First-principles data

formula; system; theory; remark; ¹⁷O quadrupolar coupling constant C_Q [MHz]
amorphous InGaZnO4 of low density (5.24 g/cm³); "O atom (bonded to 1 In and 2 Ga; 2.90 Å from the defect) at interstitial H (charge -1; as H on metal; nearest metals Zn at 1.8 Å, In at 1.9 Å, In at 2.8 Å, Ga at 2.8 Å and In at 3.1 Å)"; LAK on r²SCAN geometries; "such values missed their lab check; a learned potential made the glass; usually not the lowest form at this charge; the sign means little, as η is near 1"; -5.61